formula  space group  system  theory  volume [Å³ per atom]
ZrSSe  C2/m, no. 12  -0.75% uniaxial strain along [010]  PET-OMat-S+D3(BJ) (machine-learned potential)  23.1
NaKNbSe2  P3m1, no. 156  -  PET-OMat-S (machine-learned potential)  27.4
TiTa  Cmmm, no. 65  -  PBEsol  17.0
Sr2RuNbO6  I4/m, no. 87  +2.25% biaxial strain in the (001) plane  PBE  13.2
ordered Sn0.25Ge0.5625Si0.1875  P3m1, no. 156  -  PBEsol  25.0
CsSnIBr2 perovskite  P4/mmm, no. 123  -  PBEsol  41.3
TaWMo2Si8  Cmm2, no. 35  at 1.5 GPa  PBE+rVV10L  13.7
Ni3Pd  Fm-3m, no. 225  -  PBE  12.2
RbAgCuBr4  P4/nmm, no. 129  -  r²SCAN  35.0
HfSnS4  P21/m, no. 11  -  PET-OMat-S (machine-learned potential)  21.5
Ga2ScB3P6  P3m1, no. 156  -  PW91  16.8
Li2La2GaSi2  Cmc21, no. 36  -  PBEsol  21.0